DFT results

r2SCAN+rVV10 predicts that a Br atom (bonded to Br) of intact adsorbed Br2 on Ir(111) surface with a 1/4 ML (2×2) oxygen overlayer in fcc hollow sites (0.98 nm⁻² coverage) (remark: at best metastable, as a reacted form is lower) has a Br-Br bond distance of 2.49 angstrom and a height z (z = 0 at the top heavy atom of the adsorbate-free surface) of 2.8 angstrom.